{"compound": "shorted capacitor of tetragonal (P42/nmc) HfO2 (100) between O-ended RuO2(100) electrodes", "system": "8 cation planes thick, clamped to the polar phase's lattice, pseudocubic indices, fourfold axis in the plane along the polar phase's long axis, rutile RuO2 strained to fit the film, abrupt single-domain model, at the narrower of its two interfaces", "method": "r2SCAN+rVV10", "remark": "not checked against measurements; the film's middle turned polar; an electrode reconstructed; the film reconstructed here", "number of contacts from film Hf to electrode Ru, normalized by interface area [per nm²]": 15.3, "minimum distance between Hf in the film and Ru in the electrode [Å]": 2.88, "mean contact distance d(Hf_film–Ru_electrode) [Å]": 3.34}
{"compound": "beta-Si3N4", "space_group": "P63/m", "system": "Ge on Si's site next to a vacancy of N, in its lowest form at each charge", "method": "hybrid DFT (HSE06)", "remark": "the supercell may bias an open shell's anisotropy; its two charges lie on unlike sites or axes; a charge isn't stable at this strain; not checked against measurements", "(+1/0) charge transition level above the VBM at +2% biaxial strain in the (001) plane [eV]": 3.037}
{"compound": "bare (-111)-oriented monoclinic ZrO2 surface", "system": "ordered monolayer of the amine C10H6F17N (R-NH2 → RNH2*, R = 1H,1H,2H,2H-perfluorodecyl)", "method": "r2SCAN+rVV10 on rev-vdW-DF2 geometries", "remark": "this kind of calculation missed its lab check", "surface coverage giving the lowest energy per molecule, out of 2.25 and 3.38 [molecules/nm²]": 2.25}
{"compound": "shorted metal-ferroelectric-metal structure of Pca2_1 ZrO2(001) with W(110) as top and bottom electrodes", "system": "8 cation planes thick, bcc W strained to fit the film, abrupt single-domain model, polarization counted from cubic fluorite, with 1/2 O added and 1/2 H added for each outermost cation at its top interface, at the top electrode", "method": "RPBE on r2SCAN+rVV10 geometries", "remark": "the same calculation in r2SCAN+rVV10 missed its lab check; includes any change in the interface's bonding", "n-type SBH difference between polarization states (away from minus toward the electrode) [eV]": 0.05}
{"compound": "the reaction MoH2Cp2(g) + 6 O3(g) → Mo(s) + 8 CO2(g) + 2 CO(g) + 6 H2(g)", "method": "RPBE//rev-vdW-DF2", "remark": "this method missed its lab check, putting depositions too far uphill", "electronic energy change of the reaction, ΔE [eV]": -42.91, "Gibbs reaction energy at 200 °C, all gases at 1 bar each [eV]": -49.29, "Gibbs reaction energy at 300 °C, all gases at 1 bar each [eV]": -50.47, "Gibbs reaction energy at 400 °C, all gases at 1 bar each [eV]": -51.66}
{"compound": "OH-terminated α-cristobalite SiO2(101) with 4.9 single Si-OH groups per nm²", "system": "band of the antisymmetric Si-O stretch of O bonded to two Si (one mode per cell) at the reacting site before the step O-SiMe3* + AlMe2(OiPr) → O-AlMe(OiPr)* + SiMe4 (earlier: SiMe3(NMe2) binds at O-H and loses NMe2 as HNMe2), in-plane cell area of 1.6 nm²", "method": "DFT (PBEsol)", "remark": "not checked against measurements", "IR intensity per cell with the field normal to the surface [km/mol]": 330}
{"compound": "In-Ga-Zn oxide (amorphous, 2:3:1 metal atomic ratio)", "system": "O atom (bonded to 2 In and 2 Ga; 3.19 Å from the defect) at an O vacancy (charge +2; the missing O was bonded to 2 In and 1 Ga; nearest metals In at 2.1 Å, In at 2.4 Å, Ga at 2.8 Å, Ga at 3.1 Å and Zn at 3.3 Å)", "method": "DFT (r2SCAN)", "remark": "not checked against measurements; a learned potential made the glass; includes a lasting rearrangement of the glass; without the cell's charged background, about 0.2 eV higher per unit of positive charge; with the core hole its sign may differ", "O 1s XPS binding energy shift (initial-state approximation) referenced to the mean of all O sites in the defect-free film [eV]": 0.96, "initial-state O 1s core-level binding energy shift relative to the same atom in the defect-free structure [eV]": 0.19}
{"compound": "V_O near the interfaces of a Hf0.5Zr0.5O2/SiO2 bilayer on Si(001)", "system": "3.6 Å into the amorphous Hf0.5Zr0.5O2 from interface 2, the first interface of SiO2 with Hf0.5Zr0.5O2, at a site bonded to 1 Hf + 3 Zr", "method": "hybrid DFT (HSE06)", "remark": "one site in one model; the defect moves or rebonds away from this site", "net spin magnetic moment in charge state +2 [μ_B]": 0.00, "closest Zr···Hf approach across the vacancy at charge state +2 [Å]": 3.16}
{"compound": "amorphous In-Ga oxide (In:Ga = 1:2)", "system": "Ga atom (bonded to 5 O; to 4 O without the defect; 2.51 Å from the defect) at interstitial H (charge -1; as a hydroxyl; nearest metals Ga at 2.3 Å, Ga at 2.5 Å, In at 2.5 Å, Ga at 2.9 Å and In at 3.0 Å)", "method": "DFT (r2SCAN)", "remark": "such values missed their lab check; a learned potential made the glass; metals trap two of the electrons, and in HSE06 such forms are almost never as stable as charge +1; includes a lasting rearrangement of the glass", "⁷¹Ga quadrupolar coupling constant C_Q [MHz]": -18.3, "EFG asymmetry parameter η": 0.76}
{"compound": "alpha-Al2O3", "space_group": "R-3c", "system": "Ca on Al's site next to Hf on Al's site, charge +2, spin 1, about C1 symmetry, nucleus: O with 3 Al at 1.87 to 1.94 Å, 1 O at 2.13 Å and 1 Ca at 2.14 Å, 5.83 Å from the atom with the most spin", "method": "r2SCAN on HSE06 geometries", "quadrupolar coupling constant χ of oxygen-17 [MHz]": -6.20, "spin density integrated over the atom's Voronoi cell [electrons]": 0.414}
{"compound": "Ni grain-boundary diffusion in the (11-24)[1-100] symmetric tilt GB of HCP Ru", "method": "RPBE", "remark": "the same calculation in r2SCAN missed its lab check", "energy of substitutional Ni relative to the lowest-energy Ni configuration there [eV]": 0.00, "ΔE(Ni_Ru–V_Ru) vs. the lowest-energy Ni configuration there [eV]": 1.27, "energy difference between the Ni interstitial or interstitialcy and the most stable state of Ni there [eV]": 0.29}
{"compound": "the reaction Cu(hfac)(vtms)* → Cu(CF3C(O)CC(CF3)O)(vtms)* + H* on Al-terminated θ-CuAl2(001) precovered with 13.7 H per nm²", "system": "1.83 nm² cell, hfac: hexafluoroacetylacetonate, vtms: vinyltrimethylsilane, SiC5H12", "method": "RPBE//rev-vdW-DF2", "remark": "the barrier may be far too high, as the path may not begin at the reactant's lowest pose; the surface itself rearranges; the layer rearranges into a higher form than its reference, and a lower one may exist; may include a further rebuilding of the surface", "transition-state energy relative to the gas-phase reactant [eV]": 3.38}
{"compound": "diamond (C)", "system": "substitutional N impurity paired with a substitutional Al impurity, charge +1, spin 1/2, about Cs symmetry, nucleus: C with 3 C at 1.49 to 1.51 Å and 1 Al at 1.79 Å, with the most spin, mean of 2 alike", "method": "DD-PBE0 on HSE06 geometries", "remark": "probably depends on the cell's size", "¹³C isotropic hyperfine parameter a_iso [MHz]": 17.4, "b(¹³C) (where A∥ = a + 2b) [MHz]": 19.3, "spin density integrated over the atom's Voronoi cell [electrons]": 0.151}
{"compound": "tantalum nitride (TaN)", "space_group": "P-62m, no. 189", "system": "Os interstitial", "method": "DFT (r2SCAN)", "net Bader charge of osmium [e]": -1.36, "Os magnetic moment [μ_B]": 0, "relaxation volume [Å^3]": 23.2, "nearest Os–N separation [Å]": 2.24, "nearest Os–Ta separation [Å]": 2.25}
{"compound": "zinc-blende InP", "space_group": "F-43m", "system": "Ag on In's site, net spin 2 μB at charge 0 and 1 μB at charge -1", "method": "HISS", "remark": "this method missed its lab check", "acceptor ionization energy (0/−) [eV]": 0.43, "(0/−) charge transition level below the CBM [eV]": 1.30}
{"compound": "reaction Zr(N(CH3)2)3(Cp)* → Zr(cyclo[CCHCHCHCH])(N(CH3)2)3* + H* on Si-terminated ZrSi2(021) (axes c < a < b)", "method": "rev-vdW-DF2", "remark": "this method puts whole depositions too far uphill", "reaction energy with each species adsorbed separately [eV]": -1.14}